1. amorphous GeS2, one HCl molecule, at one cell's bottleneck, in a ring of 12 Ge and 12 S atoms, centred 2.68 Å from the nearest atom of the undisturbed glass, closest contact H to S 2.26 Å: r2SCAN+rVV10 (remark: a learned potential made the glass; for the intact gas, which may also react with the glass; the top is approximate, as no saddle converged) length of the hop over the barrier 3.8 Å, largest net move of an atom of the glass in the hop over the barrier 0.3 Å, barrier of that single hop from its shallower side (at coarser settings) 0.32 eV, barrier of that single hop from its deeper side (at coarser settings) 0.41 eV